YbYI₅ [#12] by r2SCAN+rVV10 (remark: without spin-orbit coupling) → calculated band gap E_g 0.1 eV
P₃O₆F₃ [#160] by r2SCAN+rVV10 → density 2.45 g/cm3, energy above the convex hull of competing phases 49 meV per atom, atomisation energy per atom 4.86 eV/atom
PtSi₂O₆ [#15] by DFT-r2SCAN → mean atomic volume 11 Å³/atom
KCoO₂ [#33] by r2SCAN+U → density 3.54 g/cm3, energy above the convex hull of competing phases 25 meV per atom [experiment: KCoO2 (tetragonal, P4/nmm): density = 3.65 g/cm³ (powder, directly measured, not X-ray density)]
Zr3Co5Ni16 [P-43m] by DFT-r2SCAN → calculated band gap E_g 0.0 eV
Y₂BiSe [#194], (101̄2) surface plane by DFT-r2SCAN → surface energy γ 0.8 J/m^2
GeS₃ [#33] by DFT-r2SCAN → E_f -0.2 eV/atom
Cr2InSi [Amm2] by DFT-r2SCAN → mean atomic volume 18 Å³/atom